Computed values

compound & symmetry & system & method & computed E$_{gap}$ [eV] \\
\hline
PbS2 & Pnnm & - & SCAN & 0.8 \\
CuZnIrTi & #216 & - & HSE & 0.0 \\
Hg$_{3}$La$_{2}$Ca & #123 & - & HSEsol & 0.0 \\
Al$_{3}$InP$_{2}$Sb$_{2}$ & #8 & sheared by +2.25% between the [010] and [001] axes & DSH & 1.4 \\
RaLi$_{2}$GeSe$_{4}$ & #121 & under biaxial strain of +0.8% in the (001) plane & B3PW91 & 2.8 \\
FeRuHfGe & #216 & - & r2SCAN+rVV10 & 0.3 \\
YOBr & #166 & - & HSE06+D3(BJ) & 4.9 \\
ZnPbMg$_{2}$Se$_{4}$ & #121 & - & HISS+SOC & 1.7 \\